Calculated properties

DFT-PBEsol gives orthorhombic intermetallic TaPt2 [Pnma] a lowest Γ-point phonon frequency excluding acoustic modes (imaginary reported as negative) of 77.52 cm^-1.

r2SCAN+rVV10+SOC gives a neutral Cu-on-Mg antisite (next to 5 Cu and 3 Ir) in Mg3IrCu2 [P-3m1] (48-atom cell) a density of states within about 0.4 eV of the Fermi energy of 0.312 states/eV per atom.

DFT-r2SCAN gives a (001)-oriented orthorhombic intermetallic Y3Co surface [Pnma] (6.2 Å slab) a density of states within about 0.2 eV of the Fermi energy of 1.169 states/eV per atom.

AM05 gives tetragonal intermetallic Sc3NiAu2 [P4/mmm] a density of states within about 0.4 eV of the Fermi energy of 0.830 states/eV per atom.

vdW-DF3-opt1 gives an Ag substitutional on Te (site 3 of 3) in alpha-As2Te3 (1 of 18 replaced) a calculated energy gap between occupied and unoccupied states of 0.000 eV.

DFT-PBEsol gives the (010) surface of Mg2HfZr3N6 [C2/m] (4.8 Å film) a density of states within about 0.2 eV of the Fermi energy of 0.354 states/eV per atom.

DFT-r2SCAN predicts that a neutral Ga vacancy (next to 2 S and 2 Se) in GaSeS [P1] (36-atom cell) has a mean outward displacement of first-shell atoms from the defect site of -0.195 angstrom and a max. displacement of host atoms of 1.286 angstrom.

PET-OMat-S (machine-learned potential) gives the (001) surface of TiTa2Ge3Si3 [C2] (6.7 Å film) a specific surface energy of 1.76 J/m2.

DFT-r2SCAN gives a neutral vacancy on the Si sublattice (site 2 of 2) in triclinic Ti2Mo8Ge3Si3 [P1] (32-atom supercell) a mean outward displacement of first-shell atoms from the defect site of -0.035 angstrom and a max. displacement of host atoms of 0.162 angstrom.

HSEsol predicts that Y3PdAg2 [P-3m1] has a calculated band gap of 0.00 eV.

DFT-PBEsol predicts that monoclinic potassium lithium cadmium oxide KLiCd3O4 [Cm] (remark: doubtful) has a mean electronic dielectric constant ε_∞ of 5.244 and an orientationally averaged refractive index in the long-wavelength limit of 2.290.

DFT-PBEsol gives a (110)-oriented rutile PbO2 surface (7.1 Å slab) an IP of 7.64 eV.